Si vacancy near the interface of SiO2 on 4H-SiC(11-20), in 4H-SiC, d = 2.2 Å from interface 2, site CN = 4 (C)
functional: r2SCAN
remark: one site in one model; shallow levels aren't counted; the defect moves or rebonds away from this site; includes a wider rearrangement of the stack
most stable defect charge state at the valence-band edge of 4H-SiC: 2 e
most stable charge state when E_F lies at the CBM of 4H-SiC: -1 e